Calculated properties

r²SCAN+rVV10 predicts that orthorhombic CsRb5Mg5Br2Cl14 in Cmc21 has an energy of the self-trapped hole level above the valence band maximum of 2.71 eV and an energy gain upon hole self-trapping of 1.07 eV.
r2SCAN predicts that orthorhombic Nb7VO20 in Immm (non-spin-polarized) has a mean atomic volume of 14 Å³ per atom.